Computed values

PBEsol predicts that a Zr-for-La substitution in La2Pd3AuAs4 in C222 (site fraction 1/6) has an energy of substitution of 2.66 eV.
r2SCAN+D4+SOC gives the (110) surface of AgZn2Ga in P4/mmm (4.8 Å film) a calculated E_gap of 0.00 eV.
PBEsol predicts that a (110) slab of RhPt4 (≈9-Å-thick layer, film plane {210} in the underlying cubic frame, outermost Pt exchanged for Co) has an avg. NN distance rNN of 2.546 angstrom, a vertical distance between the top and bottom atoms of 7.161 angstrom and a first-neighbor distance from a substitutional site to the film's host atoms of 2.466 angstrom.
PBEsol predicts that a Hf-for-Ti substitution in titanium(III) fluoride (TiF3) in Pm-3m (site fraction 1/8) has a D(E) averaged from about 0.4 eV below to about 0.4 eV above EF of 0.523 states/eV per atom, a degree of spin polarisation around EF of 94.05 %, a M_tot per cell of 8 μB and a largest local magnetic moment (spin contribution) of 0.913 μB.
MGGAC gives a (110) slab of Ca4PdIn in C2/c (14.5 Å slab) an electron work function of 3.36 eV.
vdW-DF-C09 gives the (001) surface of TiV3 in Cmcm (4.2 Å film) (remark: doubtful: it includes the strain energy of another functional's geometry) a surface energy γ of 2.61 J m-2.
WC predicts that a (110) slab of Ca4ZnAl in P4/mmm (5.2 Å slab) (remark: doubtful: it includes the strain energy of another functional's geometry) has a surface energy γ of 0.66 J m-2.
HSE06 predicts that a (110) slab of Sc2ZrCo3 in P4/mmm (8.8 Å slab) has a calculated E_gap of 0.00 eV.
HSE06 predicts that the (100) surface of In5GaSb6 in C2 (13.7 Å film) has an E_vac − E_VBM of 4.84 eV.
r2SCAN predicts that a neutral Ba-site vacancy in ordered Ba0.5Ca0.5ZnGa in P-3m1 (24-site supercell) has an average outward displacement of the defect's nearest neighbors of -0.004 angstrom and a largest displacement magnitude among host-lattice atoms of 0.046 angstrom.
r2SCAN predicts that a Be-for-Ni substitution in nickel(II) orthosilicate spinel (with 25% beryllium) has a M_tot per cell of 6 μB and a largest local magnetic moment (spin contribution) of 1.674 μB.
HSE12s predicts that the (110) surface of Mg4La5Al in P4/mmm (8.2 Å film) has a calculated E_gap of 0.00 eV.
HLE17 gives a N-for-O substitution in Fr2NiO2 in I4/mmm (site fraction 1/10) a M_tot per cell of 11.01 μB and a largest local magnetic moment (spin contribution) of 1.225 μB.
r2SCAN gives BaPt2Au3 in P6/mmm a Hill-averaged shear modulus GH of 42.68 GPa, a Young's modulus (Voigt–Reuss–Hill average) of 114.4 GPa, an elastic stiffness c11 of 150.0 GPa, an elastic stiffness c12 of 84.71 GPa, an elastic stiffness c13 of 101.8 GPa and an elastic stiffness c33 of 231.8 GPa.
rVV10 predicts that a 2D form of InGa5Te3Se3 in Cm (2-layer) (remark: doubtful) has an E_vac − E_VBM of 5.21 eV.
r2SCAN+SOC predicts that a neutral Hf-site vacancy in HfTa2Nb2C5 in R-3m (40-site supercell) has a D(E) averaged from about 0.4 eV below to about 0.4 eV above EF of 0.300 states/eV per atom.